First-principles data

We ran r2SCAN+U on Bi7Mo7O30 in R3 (remark: the magnetic order is undecided) and found that its largest site-resolved magnetic moment is 1.74 μ_B, its magnetic polarization J is 0.06 T and its energy by which FM order is favored over the best competing order is 0.0 meV per magnetic atom.

We ran r²SCAN on a (11-20)-oriented Sc3ZrTc8 surface in #156 and found that its work function φ is 4.1 eV.

When Sr3MnV2O8 in Pmc21 (double counting: following, bands: pbesol, kelvin: 600) is calculated with PBEsol+DMFT at 600 K, the relative resistivity variation (assumed scattering rate 1/τ → 0.1/τ) is 66 %.

We ran r2SCAN+U on K4Cu3O2(BO3) in P21/m and found that its density ρ is 3.08 g/cm3 and its signed distance to the hull of all other phases (positive above) is 47 meV/atom.

We ran r2SCAN+U on AgCuRh2O4 in R-3m and found that its bulk modulus K is 171 GPa.

When ordered Na0.5Li0.5TaO2 in #164 is calculated with r²SCAN, the density ρ is 9.34 g/cm3, the signed distance to the hull of all other phases (positive above) is 10 meV/atom and the cohesive energy of the solid is 6.23 eV/atom.

When Mg8Ni3Mn2O13 in #1 (temperature: 300) is calculated with HSE (remark: without scattering by spins), the κL along the highest-κL direction (BTE, HSE06, 300 K) is 12.16 W/(m K), the mean lattice contribution to the thermal conductivity at 300 K with all elements monoisotopic (Boltzmann equation, HSE06) is 11.83 W/(m K), the 300 K lattice thermal conductivity (LTC) along a from the Peierls–Boltzmann equation using HSE06 is 12.10 W/(m K), the lattice thermal conductivity κb at 300 K from HSE06 BTE calculations is 11.29 W/(m K) and the c-axis κl at T = 300 K obtained by solving the BTE at the HSE06 level is 11.48 W/(m K).

When PbBi3 in R-3m is calculated with r2SCAN+rVV10, the atomic volume is 34 A^3/atom.

When KBaSnNb3O9 in #156 is calculated with r2SCAN, from the Fermi surface, the ⟨ωp⟩ is 3.43 eV.

When LiTaOF4 in #85 is calculated with r2SCANh, the theoretical band gap is 6.3 eV.

When LiGaN in #164 (gap: HSE06, wavelength: 225, period: 100, width: 30, height: 150) is calculated with Meep, on r2SCAN with the gap of HSE06, the extinction ratio of the wire-grid polarizer at 225 nm is 29.2 dB and the TM transmittance of the wire grid at 225 nm is 32 %.

We ran HSE06 with spin-orbit coupling on CsPbF3 in #46 and found that its single-axis share of the spin texture at the conduction band minimum in HSE06 is 88 %, its HSE06 spin splitting at the conduction band minimum is 58 meV, its HSE06 band-gap energy (SOC included) is 4.68 eV, its HSE06 spin splitting at the valence band maximum is 34 meV, its HSE06 k-linear spin-splitting coefficient at the CBM is 0.50 eV Å and its overall proportion of CBM spin polarization along one axis from HSE06 is 75 %.

When Fe2Ga3N5 in #44 is calculated with r²SCAN, the density ρ is 5.73 g/cm3, the signed distance to the hull of all other phases (positive above) is 55 meV/atom and the cohesive energy of the solid is 4.58 eV/atom.

We ran r²SCAN on WSiO5 in #62 and found that its theoretical band gap is 2.4 eV.

When a (100)-oriented Re8OsIr surface in #38 is calculated with r²SCAN, the E_surf is 2.9 J/m2.

When WSi2 in #21 is calculated with GGA-PBEsol, the bulk modulus K is 234 GPa. When WSi2 (I4/mmm) is measured, the bulk modulus is 222 GPa.

We ran r2SCAN+U on TlCuO in #88 (temperature: 300) and found that its κL along c at 300 K (r2SCAN+U, phonon BTE) is 0.41 W/(m K).

We ran r²SCAN on the (010) surface of Ba2GeO4 in P21/c and found that its E_surf is 0.7 J/m2.

When NiBe6 in R-3 (spin-orbit: if heavy) is calculated with r²SCAN, the logarithmic average phonon frequency ω_log in r2SCAN, including any spin-orbit correction is 30.1 meV, the defect-free London length λL calculated with r2SCAN, including the spin-orbit correction if any is 33 nm, the ξ_clean (r²SCAN, incl. spin-orbit coupling correction, if any) is 274 nm, the relative width of the superconducting gap distribution on the Fermi surface in r2SCAN, with any spin-orbit coupling correction is 51 % and the r2SCAN λ⟨ω²⟩ with spin-orbit correction where applied is 1104 meV².

When Cu4Ti3O8 in #166 is calculated with r2SCAN+U, the modulus of elasticity in shear is 50 GPa and the Young's modulus (Y) is 134 GPa.

When BaCu2O4 in #69 is calculated with the Bethe-Salpeter equation (on r2SCAN's bands), the Bethe-Salpeter binding energy Eb of the first singlet exciton is 1.470 eV, the singlet–triplet energy gap ΔEST is 612.7 meV, the oscillator strength of the first bright exciton along its strongest polarization direction is 0.3 per nm³, the total oscillator strength per unit volume of the lowest-energy bright exciton is 0.09 per nm³, the energy of the first non-dark singlet exciton relative to the lowest singlet is 954 meV and the energy of the first bright exciton relative to the lowest singlet exciton is 954 meV.

When ScGaO3 in #161 is calculated with r²SCAN, the maximum electromechanical coupling coefficient k_t² is 6.9 %, the largest d33 over all crystal orientations is 6.5 pC/N, the highest longitudinal piezoelectric stress constant is 1.84 C m⁻², the maximum effective transverse piezoelectric coefficient e31,f is 0.29 C m⁻², the maximum longitudinal piezoelectric voltage coefficient is 34.8 mV m/N and the (e31,f²/ε)_max is 0.5 GPa.

We ran HSE on Cu4B4TeSe7 in P1 and found that its formation energy from the elements is -0.2 eV/atom.

We ran r²SCAN on FeZn3 in #166 and found that its formation energy from the elements is 0.0 eV/atom.

We ran r²SCAN on Os2IrAl4 in #139 and found that its bulk modulus K is 229 GPa.

We ran r²SCAN on NaAg7Ta8O24 in #6 and found that its theoretical band gap is 2.4 eV.

We ran r²SCAN on Ag2Sn2Si3As6 in #121 and found that its bulk modulus K is 53 GPa.

When Li2AgSb in #216 is calculated with r2SCAN+rVV10, the modulus of elasticity in shear is 25 GPa and the Young's modulus (Y) is 65 GPa.

We ran G0W0@r2SCAN on Fe3Co2Rh3 in #166 (start: r²SCAN) and found that its G0W0 quasiparticle lifetime of electrons 2 eV above the Fermi level is 2.0 fs, its G0W0 electron inelastic mean free path at 2 eV is 0.9 nm, its quasihole lifetime at 2 eV from one-shot GW is 6.4 fs, its hole IMFP at 2 eV (G0W0) is 1.6 nm, its G0W0 electron inelastic mean free path at 5 eV is 1.0 nm and its G₀W₀ majority-to-minority electron IMFP ratio λ↑/λ↓ at 2 eV is 30.9.

We ran r2SCAN+rVV10 on a (201)-oriented Cs2TlAsTe3 surface in #198 and found that its E_surf is 0.3 J/m2.

When Zr3TiTe4 in P-6m2 is calculated with r²SCAN, the bulk modulus K is 98 GPa.

When V5Ge3 in #193 is calculated with r²SCAN, the formation energy from the elements is -0.4 eV/atom. In experiments on V5Ge3 (tetragonal, I4/mcm), the formation enthalpy is -331.8 kJ/mol (298 K).